DFT results

[MACE-MPA-0 (machine-learned potential)] hexagonal SnGe₃ [P6₃mc], under biaxial strain of -0.5% in the (0001) plane (remark: without LO-TO splitting): highest zone-center phonon frequency = 242 cm⁻¹
[PBE] tetragonal CaAl₂HfO₆ [P4/mmm]: lowest optical phonon at the zone centre (negative if imaginary) = -206.0 cm⁻¹
[PBE] InGa2AlP4 [Pm], on the lattice of InGa2AlAs4: mean distance to the nearest neighbour = 2.501 Å, mean distance from the P site to its 4 nearest neighbours = 2.537 Å
[SevenNet-0 (machine-learned potential)] monoclinic Ag₂SnCSiO₇ [P2₁/m]: formation energy = -1.47 eV per atom